First-principles data

monoclinic VCuK2Cl6 (C2) by r2SCAN+U+rVV10 => volume per atom 23.3 Å³/atom